We ran HSE on Y18Sn6PTe11 [C2] and found that its average DOS within approximately ±0.4 eV of the Fermi level is 0.253 states/eV per atom.
When a Sc dopant on a Ti site in Cu₄PtTi [F4̄3m] (1 in 4) is calculated with r²SCAN+SOC, the substitution energy is -0.72 eV.
When a Sn dopant on an Al site (site 4 of 4) in Al₂BP₂As [P3m1] (1 in 16) is calculated with r²SCAN (remark: doubtful), the substitution energy is 2.33 eV.
When Ga substituting for Si (site 4 of 6) in Si8CGe7 [Pmm2] (1 in 16) is calculated with HSE, the calculated electronic gap between occupied and empty levels is 0.000 eV.
We ran GGA-PBEsol on the (11-20) surface of Y2AsSb [P63/mmc] (10.4 Å film) and found that its average DOS within approximately ±0.2 eV of the Fermi level is 0.358 states/eV per atom.
When InPdMg₂ [P4/mmm] is calculated with PET-OMAD-S (machine-learned potential) (remark: doubtful: the cell and its end members may not have kept one structure), the mixing enthalpy with respect to Pm3̄m Pd₃In and Pm3̄m Mg₃In is -179.6 meV per atom.
When a neutral vacancy on the Ga sublattice in GaInCu₂Pd₂Hf₂ [P4̄m2] (32-atom cell, from the pure elements) is calculated with HSE (remark: doubtful: it includes the strain energy of another functional's geometry), the ΔEf is 3.16 eV.
We ran optB88-vdW on PbSnGa₂Pt₂Ba₂Ge₂ [C2] and found that its atomic volume is 25.0 A^3/atom.
We ran r²SCAN+D3(BJ) on InRh₃Mg₂ [Cmmm] and found that its formation energy is -0.57 eV/atom.
We ran DFT-LDA on the (110) surface of Ti5In4 [I4/mmm] (21.4 Å film) and found that its work function φ is 4.63 eV.
When a neutral Sr vacancy in SrPt2Cd4 [P42/mnm] (28-atom cell) is calculated with MS-PBEl, the average DOS within approximately ±0.4 eV of the Fermi level is 0.369 states/eV per atom.
We ran r²SCAN on the (001) AgTeF₆ surface [Fm3̄m] (8.6 Å film) and found that its work function φ is 6.56 eV.
We ran SevenNet-l3i5 (machine-learned potential) on GaInLa₂O₆ [C2/m] and found that its bulk modulus B0 is 146 GPa.
We ran r²SCAN+SOC on BaPt4Si4 [I4/m] (remark: doubtful: it includes the strain energy of another functional's geometry) and found that its formation energy is -0.85 eV/atom.
When a neutral vacancy on the Mg sublattice in MgSe₂ [Pnnm] (24-atom cell, Se-rich) is calculated with r²SCAN+D3(BJ), the ΔEf is 1.75 eV.
We ran r²SCAN on the (100) In₂Au₂Ca surface [I4/mmm] (8.6 Å film) and found that its average DOS within approximately ±0.2 eV of the Fermi level is 0.577 states/eV per atom.
When a neutral B vacancy in CrCoB [Fmmm] (36-atom cell, from the pure elements) is calculated with GGA-PBEsol, the ΔEf is 1.86 eV.
When the (010) surface of BaCaC2O6 [P21/m] (5.2 Å film) is calculated with GGA-PBEsol, the surface energy σ is 0.73 J m⁻².
We ran HISS on GaCo₄Y₄ [C2/m] and found that its average DOS within approximately ±0.2 eV of the Fermi level is 0.443 states/eV per atom.
When Mo₄Ta₅ [P3̄m1] is calculated with optB88-vdW, the average DOS within approximately ±0.4 eV of the Fermi level is 0.794 states/eV per atom.
We ran r²SCAN on the (100) CuPdHfSi₂ surface [I4̄m2] (5.6 Å film) and found that its work function φ is 4.66 eV.
We ran mBEEF on AlMn₃Sc₂ [R3̄m] and found that its calculated energy band gap is 0.00 eV.
When Al₃In₃As₂Sb₄ [Cm] is calculated with r²SCAN, the unit-cell parameter a is 19.11 Å, the b is 4.383 Å and the unit-cell edge length c is 8.811 Å.
We ran r²SCAN+SOC on the (101) surface of V4W3 [I4/mmm] (9.1 Å film) (remark: doubtful: it includes the strain energy of another functional's geometry) and found that its surface energy σ is 3.44 J m⁻².